formula; symmetry; case; method; remark; result
3C-SiC; F-43m; B on C's site next to B on C's site, in its lowest form at each charge; DD-r2SCAN; not checked against measurements; "lowest principal value of the elastic dipole (positive if it expands the crystal) (charge -1, Fermi level at the valence band top) 6.2 eV; middle principal value of the elastic dipole (positive if it expands the crystal) (charge -1, Fermi level at the valence band top) 18.6 eV; highest principal value of the elastic dipole (positive if it expands the crystal) (charge -1, Fermi level at the valence band top) 18.6 eV"
fcc Ir; Fm-3m; Ga on Ir's site next to a vacancy of Ir, in the lowest form on its migration path; DFT-r2SCAN; the same calculation in PBEsol missed its lab check; "lowest principal value of the elastic dipole (positive if it expands the crystal) -12.6 eV; middle principal value of the elastic dipole (positive if it expands the crystal) -12.0 eV; highest principal value of the elastic dipole (positive if it expands the crystal) -11.1 eV"
wurtzite gallium nitride; -; point defect Ti_Ga, lowest formation energy configuration for each q; HSEsol; not checked against measurements; "lowest principal value of the elastic dipole (positive if it expands the crystal) (charge 0) 2.5 eV; middle principal value of the elastic dipole (positive if it expands the crystal) (charge 0) 4.4 eV; highest principal value of the elastic dipole (positive if it expands the crystal) (charge 0) 6.3 eV"
diamond cubic silicon; Fd-3m; B_Si–Zn_Si center, lowest formation energy configuration for each q; DD-r2SCAN; the spin is unsure; "lowest principal value of the elastic dipole (positive if it expands the crystal) (charge 0) -7.8 eV; middle principal value of the elastic dipole (positive if it expands the crystal) (charge 0) -6.3 eV; highest principal value of the elastic dipole (positive if it expands the crystal) (charge 0) -0.8 eV"